hexagonal LuYO3 (space group P6_3/mmc, hexagonal) | PBEsol | calculated energy band gap 3.07 eV
PbMgSeTe (space group R3m) | r2SCAN | cell volume per atom 27.7 Å^3/atom